[rev-vdW-DF2] SnGe3AsS2Cl (Pm), sheet, 2 layers (remark: doubtful): work function = 4.34 eV
[revPBE] AlSi2SnY2 (C2/m), (010) slab, 8.3 Å thick layer: work function = 3.33 eV
[r2SCAN meta-GGA] NbMo (Cmmm), (010) surface, 4.6 Å film: work function = 4.48 eV
[r2SCAN+D3(BJ)] Sr (Fm-3m), (001) slab, 9.0 Å thick layer (remark: doubtful: the k-mesh, or the interpolation on it, may be too coarse): work function = 2.46 eV [measured: Sr (fcc, Fm-3m): work function = 2.59 eV]